## Zn<sub>2</sub>Mn<sub>3</sub>O<sub>8</sub> in P6<sub>3</sub>mc, no. 186
GGA-PBE results
lattice constant a: 5.797 Å
lattice constant c: 9.395 Å

## Be2CdZnTe4 in Cm
GGA-PBEsol results
lattice constant a: 13.87 Å
lattice constant b: 4.169 Å
lattice constant c: 7.331 Å
density: 5.610 g/cm³
mean distance to the nearest neighbour: 2.499 Å
β of the conventional cell: 99.44 °